Calculated properties

When ScNiAlN [P4/nmm] is calculated with PBEsol (remark: without LO-TO splitting), the highest-frequency Γ mode without LO–TO splitting is 690 cm⁻¹.
When B4AlP3As2 [Imm2] is calculated with r2SCAN, the heat of formation is -0.3 eV/atom.
We ran BLYP on the (001) facet of sodium hydrogen fluoride (NaHF₂) [Pnnm] (6.9 Å thick) and found that its CBM depth below vacuum is 1.6 eV.
We ran GAM on a neutral Au vacancy in Co2AuS4 [I41/amd] (28-atom cell) and found that its DOS near EF (about ±0.4 eV) is 0.627 states/eV per atom.
We ran r2SCAN+SOC on the La₃RhSe₂(110) surface [I4/mmm] (12.1 Å thick) (remark: doubtful: it includes the strain energy of another functional's geometry) and found that its specific surface energy is 0.6 J/m^2.
When the Pt₂Cu(010) surface [Cmcm] (11.5 Å thick) is calculated with HSE06 (remark: doubtful: it includes the strain energy of another functional's geometry), the specific surface energy is 2.2 J/m^2.
When the VMnFeCo(110) surface [F-43m] (4.0 Å thick) is calculated with AM05 (remark: doubtful), the E_vac − EF is 4.1 eV.
When a neutral Mo vacancy (14-fold site) in Ta₂Mo₃ [I4/mmm] (molybdenum-rich, 25 atoms/cell) is calculated with SOGGA (remark: doubtful: it includes the strain energy of another functional's geometry), the energy of formation is 4.5 eV.
We ran r2SCAN on a Sn substitutional on Al in W₅MoAl₂ [P-4m2] (on 1 of 8 sublattice sites) and found that its lattice constant a is 4.995 angstrom, its unit-cell parameter c is 4.967 angstrom, its average nearest-neighbor distance at the 12-coordinate dopant site is 2.838 angstrom and its relative variation of the volume per atom is 1.109 %.
When CoPtIr2Ge2Si6 [Pm] is calculated with r2SCAN, the mean Co–neighbor distance (8 nearest neighbors) is 2.350 angstrom and the mean Pt–neighbor distance (8 nearest neighbors) is 2.513 angstrom.
When the La₂Ag₂SiSn(11-20) surface [P3m1] (9.3 Å thick) is calculated with HSE06, the computed band gap Eg is 0.0 eV.
When Se substituting for Sb (site 1 of 5) in InGa5AsSb5 [P3m1] (1 in 20) is calculated with LDA (remark: doubtful: it includes the strain energy of another functional's geometry), the ΔE_sub is -0.2 eV.